formula	case	functional	remark	result
amorphous HfO₂ with 6.7 OH/nm²	reaction Hf(NMe2)4 → HfC8H24N4(H)* (in which the surface's O-H bond parts, with what it took from the surface in brackets; Hf(NMe2)4 = tetrakis(dimethylamido)hafnium) at a full inhibitor layer of 2,2,6,6-tetramethyl-3,5-heptanedione (enol) (bound by Hthd + OH* → C11H19O2* + H2O; 1.7 per nm²), 1.19 nm² periodic slab, gas held at 10 Pa	transition-state theory on HSE06-D3(BJ)//r2SCAN+rVV10	not checked against measurements; one patch of a glass that a learned potential made; with estimated vibrations	Arrhenius activation energy of the reaction from the adsorbed state (250 °C) 1.68 eV; log10 of the rate constant of the reaction from the adsorbed state in s⁻¹ (250 °C) -6.2; log10 of the reverse rate constant in s⁻¹ (250 °C) 1.9; log10 of the forward rate per site in s⁻¹, ignoring the reverse reaction (250 °C) -15.6
methylated amorphous SiO2 (a model of SiOCH), with 2.8 Si-CH3 and 1.4 OH per nm²	reaction O-H* + Hf(NMe2)4 → O-Hf(NMe2)3* + HNMe2 (Hf(NMe2)4 = tetrakis(dimethylamido)hafnium) at a full inhibitor layer of bis(dimethylamino)dimethylsilane (bound by SiMe2(NMe2)2 + H* → SiC4H12N* + C2H7N; 0.7 per nm²), 1.45 nm² cell, gas at 10 Pa	transition-state theory on r2SCAN+rVV10	not checked against measurements; from a constrained structure, not a true saddle; one patch of a glass that a learned potential made; the slab may have a lower form; the top may be a constrained point on the way into the layer; with estimated vibrations	Arrhenius activation energy of the reaction from the adsorbed state (250 °C) 0.56 eV; log10 of the prefactor of the reaction from the adsorbed state in s⁻¹ (250 °C) 9.9; log10 of the rate constant of the reaction from the adsorbed state in s⁻¹ (250 °C) 4.6; log10 of the reverse rate constant in s⁻¹ (250 °C) -1.2; log10 of the reaction probability per collision (250 °C) -7.8
bare Cu(111)	reaction RuO4 → RuO3* + O* at a full inhibitor layer of HCOOH (bound by HCOOH → CHO2* + ½ H2; 6.7 per nm²), less one molecule per cell,, 1.48 nm² cell, gas at 10 Pa	transition-state theory on r2SCAN+rVV10	not checked against measurements; from a constrained structure, not a true saddle; the inhibitors move aside, over an unknown barrier; with estimated vibrations	Arrhenius activation energy of the reaction from the adsorbed state (250 °C) 0.85 eV; log10 of the prefactor of the reaction from the adsorbed state in s⁻¹ (250 °C) 13.2; log10 of the rate constant of the reaction from the adsorbed state in s⁻¹ (250 °C) 5.0; log10 of the reverse rate constant in s⁻¹ (250 °C) 1.6; log10 of the forward rate per site in s⁻¹, ignoring the reverse reaction (250 °C) 4.2
bare Pt(111)	reaction butanal → C4H7O* + H* (by C-H scission), 1.07 nm² cell, gas at 10 Pa	transition-state theory on r2SCAN+rVV10	this method missed its lab check on sticking probabilities; its electronic state is in doubt	Arrhenius activation energy of the reaction from the adsorbed state (250 °C) 0.09 eV; log10 of the prefactor of the reaction from the adsorbed state in s⁻¹ (250 °C) 12.5; log10 of the rate constant of the reaction from the adsorbed state in s⁻¹ (250 °C) 11.7; log10 of the reverse rate constant in s⁻¹ (250 °C) 2.1; log10 of the reaction probability per collision (250 °C) 0.0
clean Ru(0001)	reaction Hf(NMe2)4 → C8H23HfN4* + H* (by C-H scission; Hf(NMe2)4 = tetrakis(dimethylamido)hafnium) at a full inhibitor layer of bis(dimethylamino)dimethylsilane (bound by SiMe2(NMe2)2 → SiC6H17N2* + ½ H2; 1.9 per nm²), less one molecule per cell,, 1.57 nm² periodic slab, gas held at 10 Pa	transition-state theory on rev-vdW-DF2//r2SCAN+rVV10	not checked against measurements; an unconfirmed saddle; with estimated vibrations	Arrhenius activation energy of the reaction from the adsorbed state (250 °C) 0.53 eV; log10 of the rate constant of the reaction from the adsorbed state in s⁻¹ (250 °C) 3.5; log10 of the reverse rate constant in s⁻¹ (250 °C) 2.9; log10 of the reaction probability per collision (250 °C) -7.0
amorphous Si₃N₄ with surface densities of 4.3 NH₂ and 4.3 NH per nm²	reaction N-H* + HfCp2Cl2 → N-Hf(C5H5)2Cl* + HCl (HfCp2Cl2 = dichlorobis(cyclopentadienyl)hafnium), 1.16 nm² periodic slab, gas held at 10 Pa	transition-state theory on r2SCAN+rVV10	this method missed its lab check on sticking probabilities; its edge-sharing tetrahedra may be unusually reactive; one patch of a glass that a learned potential made; the adsorbed and transition states count from slightly different forms of the surface; the slab has a lower form	Arrhenius activation energy of the reaction from the adsorbed state (250 °C) 0.87 eV; log10 of the prefactor of the reaction from the adsorbed state in s⁻¹ (250 °C) 11.5; log10 of the rate constant of the reaction from the adsorbed state in s⁻¹ (250 °C) 3.1
amorphous Al2O3 with 7.2 OH per nm²	reaction O-H* + MoCp2H2 → O-MoH2(C5H5)* + CpH (MoCp2H2 = bis(cyclopentadienyl)dihydridomolybdenum), 1.11 nm² cell, gas at 10 Pa	transition-state theory on optB88-vdW//r2SCAN+rVV10	r2SCAN+rVV10 missed its lab check on sticking probabilities; one patch of a glass that a learned potential made; the slab has a lower form	Arrhenius activation energy of the reaction from the adsorbed state (250 °C) 1.44 eV; log10 of the rate constant of the reaction from the adsorbed state in s⁻¹ (250 °C) -1.3; log10 of the reverse rate constant in s⁻¹ (250 °C) 7.1; log10 of the reaction probability per collision (250 °C) -7.7
clean Mo(110)	reaction MoO2Cl2 → MoO2Cl* + Cl* at a full inhibitor layer of trimethoxy(phenyl)silane (bound by SiPh(OMe)3 → SiC9H13O3* + ½ H2; 1.3 per nm²), 1.54 nm² periodic slab, gas held at 10 Pa	transition-state theory on optB88-vdW//r2SCAN+rVV10	not checked against measurements; an unconfirmed saddle; with estimated vibrations	Arrhenius activation energy of the reaction from the adsorbed state (400 °C) 0.28 eV; log10 of the rate constant of the reaction from the adsorbed state in s⁻¹ (400 °C) 11.1; log10 of the reverse rate constant in s⁻¹ (400 °C) 8.1; log10 of the forward rate per site in s⁻¹, ignoring the reverse reaction (400 °C) 4.2
pristine TiN(100)	reaction Ru(EtCp)2 → C14H17Ru* + H* (by C-H scission, on the surface's metal atoms; Ru(EtCp)2 = bis(ethylcyclopentadienyl)ruthenium) at a full inhibitor layer of butanethiol (bound by BuSH → C4H9S* + ½ H2; 5.6 per nm²), less one molecule per cell,, 1.78 nm² periodic slab, gas held at 10 Pa	transition-state theory on r2SCAN+rVV10	not checked against measurements; from a constrained structure, not a true saddle; the inhibitors move aside, over an unknown barrier; the reference layer relaxed to a lower form; with estimated vibrations	Arrhenius activation energy of the reaction from the adsorbed state (250 °C) 2.74 eV; log10 of the prefactor of the reaction from the adsorbed state in s⁻¹ (250 °C) 13.5; log10 of the rate constant of the reaction from the adsorbed state in s⁻¹ (250 °C) -12.9; log10 of the reaction probability per collision (250 °C) -26.2
clean W(110)	reaction Hf(NMe2)4 → C8H23HfN4* + H* (by C-H scission; Hf(NMe2)4 = tetrakis(dimethylamido)hafnium) at a full inhibitor layer of 3-hexyne (bound by hexyne → C6H9* + ½ H2; 3.4 per nm²), 1.48 nm² periodic slab, gas held at 10 Pa	transition-state theory on rev-vdW-DF2//r2SCAN+rVV10	not checked against measurements; an unconfirmed saddle; with estimated vibrations	Arrhenius activation energy of the reaction from the adsorbed state (250 °C) 1.62 eV; log10 of the rate constant of the reaction from the adsorbed state in s⁻¹ (250 °C) -7.0; log10 of the reaction probability per collision (250 °C) -21.2
Cu₂O(100) slab with 5.6 bridge-bonded OH per nm² (native Cu oxide model)	reaction O-H* + Hf(NMe2)4 → O-Hf(NMe2)3* + HNMe2 (Hf(NMe2)4 = tetrakis(dimethylamido)hafnium) at a full inhibitor layer of ethanol (bound by EtOH + OH* → C2H5O* + H2O; 5.6 per nm²), less one molecule per cell,, 1.43 nm² periodic slab, gas held at 10 Pa	transition-state theory on r2SCAN+rVV10	not checked against measurements; with estimated vibrations	Arrhenius activation energy of the reaction from the adsorbed state (250 °C) 0.93 eV; log10 of the prefactor of the reaction from the adsorbed state in s⁻¹ (250 °C) 8.8; log10 of the rate constant of the reaction from the adsorbed state in s⁻¹ (250 °C) -0.1; log10 of the reverse rate constant in s⁻¹ (250 °C) 6.5; log10 of the reaction probability per collision (250 °C) -13.8
amorphous Ta₂O₅ with 4.7 OH/nm²	reaction O-H* + MoO2Cl2 → O-MoO2Cl* + HCl at a full inhibitor layer of butanethiol (bound by BuSH + OH* → C4H9S* + H2O; 3.1 per nm²), less one molecule per cell,, 1.27 nm² periodic slab, gas held at 10 Pa	transition-state theory on rev-vdW-DF2//r2SCAN+rVV10	not checked against measurements; an unconfirmed saddle; one patch of a glass that a learned potential made; the slab has a lower form; with estimated vibrations	Arrhenius activation energy of the reaction from the adsorbed state (400 °C) 0.52 eV; log10 of the rate constant of the reaction from the adsorbed state in s⁻¹ (400 °C) 9.3; log10 of the reverse rate constant in s⁻¹ (400 °C) 12.5; log10 of the reaction probability per collision (400 °C) -2.8
amorphous TiO₂ with 4.1 OH/nm²	reaction C6H11O* + H2 → C6H12O + H* at a full inhibitor layer of 3-hexyne (bound by hexyne + H* → C6H11*; 2.7 per nm²), 1.46 nm² periodic slab, gas held at 10 Pa	transition-state theory on rev-vdW-DF2//r2SCAN+rVV10	r2SCAN+rVV10 missed its lab check on layers' densities and losses; one patch of a glass that a learned potential made	Arrhenius activation energy of the reaction from the adsorbed state (250 °C) 1.55 eV; log10 of the rate constant of the reaction from the adsorbed state in s⁻¹ (250 °C) -4.9; log10 of the reverse rate constant in s⁻¹ (250 °C) 11.6; Arrhenius activation energy of desorption of the gaseous product (250 °C) 0.69 eV; log10 of the rate constant of desorption of the gaseous product in s⁻¹ (250 °C) 11.5; log10 of the reaction probability per collision (250 °C) -18.2
Si(100)-2×1:Cl, with a single Cl on every dimer atom	reaction Cl* + PH2(tBu) → PH(tBu)* + HCl (PH2(tBu) = (tert-butyl)phosphine), 1.18 nm² periodic slab, gas held at 10 Pa	transition-state theory on rev-vdW-DF2//r2SCAN+rVV10	this method missed its lab check on sticking probabilities; a higher saddle may lie on the way; the saddle may be that of another motion	Arrhenius activation energy of the reaction from the adsorbed state (250 °C) 1.04 eV; log10 of the rate constant of the reaction from the adsorbed state in s⁻¹ (250 °C) 0.3; log10 of the reverse rate constant in s⁻¹ (250 °C) 6.2; log10 of the reaction probability per collision (250 °C) -14.1